Calculated properties

r²SCAN gives half-Heusler MgNiBi (P = 1 GPa) a computed band-gap energy of 0.00 eV.
LAK predicts that orthorhombic AlTaO4 (space group Cmmm) has a ΔHf of -3.24 eV/atom.